Calculated properties

Compound; Space group; Case; Functional; Lattice constant a [Å]; Lattice constant b [Å]; Lattice constant c [Å]; Mean distance from the doped site to its 3 nearest neighbours [Å]; Change in volume per atom [%]
KCd2F5 (potassium cadmium fluoride); Immm, #71; oxygen at the fluorine position (O_{F}) (3-fold site), on 1 of 20 sublattice sites; DFT (r2SCAN); 3.484; 5.700; 11.83; 2.258; 0.614